Computed values

- Bi₂SSeTe, two-dimensional structure: DFT (PBE) directionally averaged hole effective mass (harmonic mean) 0.617 m₀
- monoclinic TaNbO₅ in C2/m, -2.4% axial strain in the [010] direction: DFT (PBEsol) directionally averaged hole effective mass (harmonic mean) 1.822 m₀, strain energy 11.30 meV atom⁻¹, σ (uniaxial, tension positive) -9.014 GPa
- CdZnS2 in Cm, +1% uniaxial strain along [001], other dimensions held: DFT (PBEsol) directionally averaged hole effective mass (harmonic mean) 0.319 m₀, strain energy 0.615 meV atom⁻¹, σ (uniaxial, tension positive) 1.112 GPa
- theta-Al₂O₃ in C2/m: DFT-LDA directionally averaged hole effective mass (harmonic mean) 4.098 m₀
- monoclinic ZrGeSi₂O₈ in P2/m, -2% (100) biaxial strain: r2SCAN meta-GGA directionally averaged hole effective mass (harmonic mean) 1.713 m₀
- monoclinic Ba₂TiOF₆ in Cc, -1.5% axial strain in the [010] direction: DFT (PBEsol) (remark: doubtful) directionally averaged hole effective mass (harmonic mean) 1.521 m₀
- monoclinic GeSn₃Si₂N₈ in C2: DFT (PBEsol) directionally averaged hole effective mass (harmonic mean) 1.450 m₀
- tetragonal LaBiGa₂O₆ in P4/mmm: DFT (PBE) (remark: doubtful) directionally averaged hole effective mass (harmonic mean) 1.311 m₀